First-principles data

[r2SCAN+rVV10] H-passivated GaN(0001), reaction Al(CH3)3(g) + H* → Al(CH3)2* + CH4(g) (exchange with a surface group; the molecule's C atom bonds to the surface group's H atom, and the rest of the molecule stays on the surface) at a surface Ga atom, H on three top atoms in four, 1.05 nm² cell (remark: other bonds change too): transition-state interatomic distance of the C–H bond made in the reaction = 1.58 Å, R(Al-C) in the transition-state geometry, bond broken = 2.11 Å, R(Ga-H) in the transition-state geometry, bond broken = 2.01 Å, lower limit of the transition-state imaginary frequency = 1161 cm⁻¹
[BEEF-vdW on rescaled rev-vdW-DF2 geometries] single O_Ru defect on a site 0.8 Å under the stepped (10-15) surface of Ru, O relaxes off the site (remark: the same calculation in rev-vdW-DF2 missed its lab check on pure metals; metastable, as the impurity lies lower away from the site): reaction energy for substituting O for Ru, consuming H2O(g) and releasing H2(g) and Ru(s) = 1.27 eV, segregation energy E_seg with respect to the same type of site at a depth of 3.9 Å (negative if this site is favoured) = -2.44 eV
[optB88-vdW//r2SCAN+rVV10] Si0.5Ge0.5(100)-(2×1), with one H on each dimer atom, reaction Si-H* + Hf(NMe2)4 → Si-Hf(NMe2)3* + HNMe2 (Hf(NMe2)4 = tetrakis(dimethylamido)hafnium), 1.22 nm² cell (remark: not checked against measurements; one random arrangement of the alloy): adsorbed-product state energy with respect to the isolated reactants = -0.84 eV, E(separated products) − E(separated reactants) = -0.28 eV, E_des of the gaseous product = 0.56 eV
[transition-state theory on optB88-vdW//r2SCAN+rVV10] a-InGaZnO4 with an OH site density of 6.9 sites/nm², tetrakis(dimethylamido)hafnium adsorbed on a full inhibitor layer of butanethiol (bound by BuSH + OH* → C4H9S* + H2O; 5.2 per nm²), less one molecule per cell,, 1.16 nm² cell, gas at 10 Pa (remark: not checked against measurements; one patch of a glass that a learned potential made; the slab has a lower form; with estimated vibrations): log10 of the equilibrium fractional coverage by the intact molecule at 250 °C, ignoring reactions = -7.4
[PBE0-D3(BJ)//ωB97X-D3(BJ)] cleavage of the CoF–H bond in gas-phase CoHF (remark: not checked against measurements; a ground state's spin is unsure): bond dissociation energy D_0 = 2.90 eV
[r2SCAN+rVV10//rev-vdW-DF2] the reaction CH2C(O)CCO* → CHC(O)CCO* + H* on Ir(211) (remark: not checked against measurements): ΔEr (each adsorbed species calculated separately) = -0.22 eV
[transition-state theory on ωB97M-V//r2SCAN+rVV10] a-Al2O3 with an OH site density of 7.2 sites/nm², reaction O-H* + SiCl4 → O-SiCl3* + HCl, 1.11 nm² cell, gas at 10 Pa (remark: r2SCAN+rVV10 missed its lab check on sticking probabilities; a higher saddle may lie on the way; one patch of a glass that a learned potential made; other bonds change too; the slab has a lower form): log10(k_rev/s⁻¹) at 250 °C = 3.2, lg of the reactive collision probability at the surface at 250 °C = 0.0
[r2SCAN+rVV10] calcium- and hafnium-codoped wurtzite GaN, with 8.33% and 8.33% of cation sites occupied, respectively, (0001) film at +2% biaxial strain, one quasi-random Ga40Ca4Hf4N48 cell (remark: not checked against measurements): ε⊥(0) relative to c at fixed strain = 10.93, ε∥(0) for E ∥ c at fixed strain = 12.78
[DFT-r2SCAN] amorphous In-Zn mixed oxide with a molar In-to-Zn ratio of 1:1, O atom (bonded to 3 In and 1 Zn; 2.81 Å from the defect) at an O vacancy (charge 0; the missing O was bonded to 3 In and 1 Zn; nearest metals Zn at 1.8 Å, In at 2.0 Å, In at 2.5 Å, In at 2.7 Å and Zn at 2.8 Å) (remark: not checked against measurements; a learned potential made the glass; with the core hole its sign may differ): initial-state O 1s binding energy relative to the average for oxygen in the defect-free film = -0.22 eV, initial-state O 1s core-level shift (CLS) from the same atom's binding energy in the pristine structure = 0.27 eV
[r2SCAN on r2SCAN+rVV10 geometries] isolated slab with 8 metal-atom layers built from bulk ferroelectric Pca21 ZrO2 in the (011) orientation, polar axis c, with 3 × (O added as a peroxide) on each face per 38 Å² cell (remark: not checked against measurements; includes the effect of the field from its faces' net charge; rough, as the bare film leaves this phase): ΔE_rxn for bare film + O2 → surface peroxide, per O added (negative if exothermic) = 0.757 eV
[optB88-vdW//rev-vdW-DF2] TiCl4* → TiCl3* + Cl* on N/Ti-terminated TiN(100) (remark: this method puts whole depositions too far uphill): ΔEr (each adsorbed species calculated separately) = 0.92 eV
[r2SCAN+rVV10] antipolar orthorhombic (Pbca) HfO2 with Lu on 3.12% of the cation sites and Ta on 3.12% of the cation sites, stress-free, one quasi-random Hf30LuTaO64 cell (remark: not checked against measurements): total energy relative to the ferroelectric orthorhombic phase (Pca21) = -20.0 meV per formula unit
[transition-state theory on optB88-vdW//r2SCAN+rVV10] clean copper (111) surface, (dimethylamino)trimethylsilane adsorbed, 0.88 nm² cell, gas at 10 Pa (remark: not checked against measurements): log10 of the equilibrium fractional coverage by the intact molecule at 250 °C, ignoring reactions = -6.6
[rev-vdW-DF2] Al(CH3)3Cl* → Al(CH3)3* + Cl* on Al/Co-terminated CoAl(110) (remark: this method puts whole depositions too far uphill): ΔEr (each adsorbed species calculated separately) = -0.69 eV
[ωB97M-V without VV10//ωB97X-D3(BJ)] gaseous HfF4, name: hafnium tetrafluoride (remark: not checked against measurements): isotropic static electronic polarizability = 5.09 Å3
[ωB97X-D3(BJ)] gaseous Mo(CO)5, name: pentacarbonylmolybdenum: minimum center–ligand bond length r(Mo–C) = 1.933 Å, center-to-ligand d_max(Mo–C) = 2.055 Å, min ∠C-Mo-C = 88 deg, widest C–Mo–C angle = 177 deg
[r2SCAN+rVV10//rev-vdW-DF2] reaction 3 Mo(CO)6(g) + SiCl4(g) + 2 H2(g) → Mo3Si(s) + 18 CO(g) + 4 HCl(g) (remark: this method missed its lab check, putting depositions too far uphill): ΔE_rxn (electronic) = 17.56 eV, reaction Gibbs energy at 200 °C with all gaseous species at partial pressures of 1 bar = 5.51 eV, reaction Gibbs energy at 300 °C with all gaseous species at partial pressures of 1 bar = 3.21 eV, reaction Gibbs energy at 400 °C with all gaseous species at partial pressures of 1 bar = 0.94 eV
[detailed balance with unit sticking on optB88-vdW//rev-vdW-DF2] C2H2* on the Si-terminated RhSi(011) surface (MnP structure type, axes b < a < c) (remark: the same calculation in rev-vdW-DF2 missed its lab check on binding energies): common logarithm of the desorption rate coefficient k_des in s⁻¹ at 200 °C = -4.7, common logarithm of the desorption rate coefficient k_des in s⁻¹ at 300 °C = -0.9, common logarithm of the desorption rate coefficient k_des in s⁻¹ at 400 °C = 1.8
[PBEsol ΔSCF on r2SCAN+rVV10 geometries] adsorbate-free Rh(111), C atom (bonded to H and C, and to 2 Rh of the surface; one of 2 alike) of intact adsorbed C2H2, coverage 1.01 per nm² (remark: not checked against measurements): C 1s core-level shift relative to C bonded to H and C in gas-phase C2H2 (adsorbate-free surface's work function added) = -2.52 eV
[DD-PBE0 on HSE06 geometries] low quartz (silica), substitutional phosphorus impurity at the silicon site paired with a substitutional germanium impurity at the silicon site, charge 0, spin 1/2, about C1 symmetry, nucleus: Si with 4 O at 1.60 to 1.62 Å, 3.19 Å from the atom with the most spin (remark: this charge is never the stable one): net spin within the atom's Voronoi cell = 0.006 electrons
[PBEsol (partly with r2SCAN force constants) + T-matrix and Boltzmann transport] wurtzite aluminum nitride (space group P63mc, hexagonal), substitutional vanadium impurity at the aluminum site, neutral, 2 unpaired electrons, 1e20 defects/cm³ (remark: the same calculation in r2SCAN missed its lab check; leaves out scattering by the defect's spin or reorientation): mean inverse phonon lifetime at 2 THz from the defect mass difference alone = 0.12 ns⁻¹, mean inverse phonon lifetime at 3 THz from the defect mass difference alone = 0.70 ns⁻¹, mean inverse phonon lifetime at 4 THz from the defect mass difference alone = 2.9 ns⁻¹, mean inverse phonon lifetime at 6 THz from the defect mass difference alone = 43 ns⁻¹, mean inverse phonon lifetime at 8 THz from the defect mass difference alone = 40 ns⁻¹, mean inverse phonon lifetime at 12 THz from the defect mass difference alone = 32 ns⁻¹
[PBEsol on r2SCAN geometries] Ge (space group Fd-3m), intrinsic stacking fault on (111), with 2×10²⁰ free electrons per cm³ (remark: not checked against measurements): fault energy per unit area = 70.0 mJ/m²
[ωB97M-V//ωB97X-D3(BJ)] unimolecular decomposition GeClI3⁻ → Cl⁻ + GeI3 in vacuum (remark: not checked against measurements): dissociation energy D_0 = 2.49 eV
[r2SCAN ΔSCF] diamond cubic silicon, nitrogen on a lattice site paired with gallium on a lattice site, charge 0, atom: Ga with 3 Si at 2.37 to 2.38 Å and 1 N at 2.93 Å, part of the defect (remark: such values missed their lab check, which had only other elements; one k-point can split like atoms by about 0.3 eV): Ga 2p binding energy minus that of gallium substituting for silicon in charge state -1 = 1.24 eV, initial-state Ga 2p binding-energy shift with respect to the Ga_Si defect with charge -1 = 1.07 eV, final-state contribution to the Ga 2p core-level shift relative to Ga on the Si site in charge state -1 = 0.17 eV